Formula & Symmetry & System & Theory & Remark & Result \\
\hline
Ca2TiO4 & Pnma & Al replacing Ti & r²SCAN with HSE06 band edges & further charges may be stable & (−/0) defect level above the top of the valence band 1.96 eV; (−/0) defect level below the bottom of the conduction band 3.87 eV \\
Y4Mg3Ru2(100) surface & P2/m & top layer a half-occupied layer of Mg, then Y & r2SCAN meta-GGA & - & electron work function 2.75 eV \\
GaAl3N4 & P-43m & N on Ga's site & r²SCAN with HSE06 band edges & - & (2−/−) defect level above the top of the valence band 4.28 eV; (2−/−) defect level below the bottom of the conduction band 0.35 eV \\
LiSrBi(100) surface & Pnma & top layer a half-occupied layer of Sr, then Li, Bi, Bi, Li, 2 Sr and Li, from the bulk band edges & HSE06 hybrid DFT & - & ionization potential (IP) 1.81 eV \\